First-principles data

Calculations on monoclinic MnNb2O6 in C2/m with RS-DDH yield a calculated bandgap of 3.70 eV.
With PBEsol, we obtain for CdInGaSe2Te2 in C2 (at 4 GPa) a cell volume per atom of 27.3 Å³ per atom.